DFT results

compound, space group, system, theory, remark, result
clean silver (111) surface, -, "ordered monolayer of the sulfonic acid C18H38O3S (R-SO3H → RSO3* + ½ H2, R = octadecyl), coverage 3.97 molecules nm⁻², 2 per surface cell", r²SCAN+rVV10 on rev-vdW-DF2 geometries, not checked against measurements, "average reaction energy per adsorbate (uncoated surface and gas as reference, negative = favourable) -2.52 eV; work function Φ of the uncoated substrate 4.55 eV"
gas-phase HfF4 + Ga(CH3)3 ligand-exchange product complex before dissociation into Hf(CH3)F3 and Ga(CH3)2F, -, spin singlet, ωB97M-V//ωB97X-D3(BJ), not checked against measurements, "H_rel (298 K, separated reactants as zero) -65.8 kJ/mol"
Sc(Me-amd)3 adsorbed on Al/Sc-terminated Al3Sc(111) precovered with 6.9 CH3 per nm², -, "2.03 nm² cell, Me-amd: N,N'-dimethylacetamidinate", RPBE//rev-vdW-DF2, "a rough estimate, and no saddle; the path's top lies elsewhere", "adlayer penetration energy, referenced to the gas-phase molecule 5.43 eV"
the gas-phase protolysis CrO2Cl2 + HN(CH3)2 → CrO2(N(CH3)2)Cl + HCl, -, -, ωB97X-D3(BJ), -, "Cr-N bond length in the first product (bond formed by the reaction) 1.75 Å; Mayer bond order (MBO) of the newly formed Cr–N bond in the first product 1.11; Cr Hirshfeld charge (first product) 0.68 e; H-Cl distance (new bond, second product) 1.28 Å; Mayer bond order of the new H-Cl bond in the second product 0.99"
defect complex of an oxygen vacancy and an added hydrogen atom near the a-ZrO2/a-Al2O3 heterointerface, -, distance from interface 1 into the amorphous Al2O3: 1.9 Å, TASK, one site in one model; shallow levels aren't counted; the passivant doesn't stay bonded at the defect; includes a wider rearrangement of the stack, stable charge state at the VBM of amorphous ZrO2 3 e; defect charge state with the Fermi level at the conduction band edge of amorphous ZrO2 1 e
Ni at the Σ13 (510)[001] symmetric tilt grain boundary in fcc Cu, -, "segregation site: most compressed Cu, boundary area per solute atom = 0.98 nm²", DFT-r2SCAN, this method missed its lab check, energy change on moving the solute from a substitutional site in bulk Cu to the segregation site 0.04 eV
Ir(CH2CHCH)(CO)3* fragmentation step giving Ir(CO)3* + CH2CHCH* on an Ir(100) slab, -, -, harmonic transition-state theory on RPBE//rev-vdW-DF2, -, "200 °C forward rate constant, log10(k/s⁻¹) 11.5; 300 °C forward rate constant, log10(k/s⁻¹) 11.8; 400 °C forward rate constant, log10(k/s⁻¹) 11.9; log10 k_b (s⁻¹ per site, unit coverages) at 300 °C 7.7"
reaction Ru(dmpd)2* → Ru(dmpd)* + dmpd* on Ru(0001) precovered with 5.0 O per nm², -, "1.59 nm² cell, dmpd: 2,4-dimethylpentadienyl", r²SCAN+rVV10//rev-vdW-DF2, the same calculation in rev-vdW-DF2 missed its lab check on clean surfaces' barriers; DFT didn't follow the whole path, "forward barrier E_a,fwd, referenced to the adsorbed reactant 0.59 eV"
zircon-type hafnium silicate, -, "pair made of Al incorporated on the Si sublattice and antisite Si on the Hf sublattice, spin-1/2 center with charge -2 and roughly C1 symmetry", r²SCAN on HSE06 geometries, -, net unpaired spin on all aluminum atoms combined 0.00 electrons; net unpaired spin on all hafnium atoms combined 0.01 electrons; net unpaired spin on all oxygen atoms combined 0.34 electrons; net unpaired spin on all silicon atoms combined 0.65 electrons
wurtzite aluminum nitride, "P6_3mc, No. 186", "pair made of Ca incorporated on the Al sublattice and O incorporated on the N sublattice, charge +1, spin 1/2, about C1 symmetry, nucleus: O with 3 Al at 1.87 to 1.89 Å and 1 Ca at 2.20 Å, part of the defect, 3.75 Å from the atom with the most spin", DFT-HSE06, -, ¹⁷O A-tensor eigenvalue of smallest magnitude -0.11 MHz; principal component of A(¹⁷O) with the second-largest magnitude 0.29 MHz; largest-magnitude principal value of the ¹⁷O hyperfine tensor 0.55 MHz; core-polarisation term of the isotropic ¹⁷O HFCC 0.08 MHz
β-silicon nitride, "P6_3/m, No. 176", "pair made of B incorporated on the Si sublattice and C incorporated on the N sublattice, N site with Si coordination number 3 and average bond distance 1.74 Å, supercell moment 1 μB for charge -1, 0 μB for charge -2, metastable atomic arrangement for charge -1", DFT-HSE06, the pair isn't bound at some charges; such values missed their lab check, "reorganisation energy λ for q = -1, starting at the q = -2 equilibrium geometry 0.81 eV; Huang-Rhys parameter for charge state -1, from the relaxed geometry of charge state -2 10; accepting-mode phonon energy ħΩ for charge state -1, along the -1/-2 configuration coordinate 71 meV; reorganisation energy λ for q = -2, starting at the q = -1 equilibrium geometry 0.79 eV; Huang-Rhys parameter for charge state -2, from the relaxed geometry of charge state -1 9.7; accepting-mode phonon energy ħΩ for charge state -2, along the -1/-2 configuration coordinate 71 meV"
amorphous In-Ga oxide (In:Ga = 2:1), -, "Ga atom (bonded to 6 O; 3.67 Å from the defect) at an O vacancy holding one H (charge -1; as H on metal; the missing O was bonded to 2 In and 2 Ga; nearest metals In at 1.9 Å, Ga at 1.9 Å, Ga at 2.1 Å, In at 2.6 Å and Ga at 3.5 Å)", DFT-r2SCAN, "not checked against measurements; a learned potential made the glass; metals trap two of the electrons, and in HSE06 such forms are almost never as stable as charge +1; without the cell's charged background, about 0.2 eV higher per unit of positive charge; with the core hole its sign may differ", initial-state Ga 1s core-level binding energy shift relative to the Ga average in the defect-free film -0.31 eV; initial-state Ga 1s core-level binding energy shift relative to the same atom in the defect-free structure 0.00 eV